Computed values

Q: What does binary-encounter-Bethe (BEB) theory on Hartree-Fock orbitals with an ωB97M-V threshold give for gaseous Mo(vtms)(CO)4 (name: tetracarbonyl(vinyltrimethylsilane)molybdenum) (remark: not checked against measurements; a structure keeps a stray imaginary mode)?
A: The total ionization cross section at an incident electron energy of 50 eV is 28.7 Å², the total ionization cross section at an incident electron energy of 70 eV is 31.1 Å², the total ionization cross section at an incident electron energy of 100 eV is 30.9 Å², the total ionization cross section at an incident electron energy of 200 eV is 25.2 Å², the total ionization cross section at an incident electron energy of 500 eV is 15.1 Å² and the total ionization cross section at an incident electron energy of 1000 eV is 9.27 Å².

Task: estimate the DFT-PBEsol result for the band of the Al-O stretch of OH bonded to Al (mixed with the motion of the slab's own bonds; the lower in wavenumber of 2 such; 8 modes per cell) on AlN(0001) covered by 3/4 ML OH + 1/4 ML H2O at Al atop sites (simulation cell of 1.0 nm²) (remark: the slab has an unscreened polarization field).
Answer: d_avg of the bonds involved in the stretching mode 1.777 Å